Calculated properties

Calculations on an In atom (bonded to 5 O; 3.29 Å from the defect) at an O vacancy (charge +2; the missing O was bonded to 1 In and 1 Ga; nearest metals In at 2.3 Å, Zn at 2.9 Å, Ga at 3.1 Å, In at 3.2 Å and In at 3.3 Å) in melt-quenched amorphous InGaZnO4 (quench rate 3 K/ps) with r2SCAN meta-GGA (remark: such values missed their lab check, which had only other elements; a learned potential made the glass; includes a lasting rearrangement of the glass) yield a ¹¹⁵In C_Q of -200 MHz and an electric-field-gradient (EFG) asymmetry η of 0.34.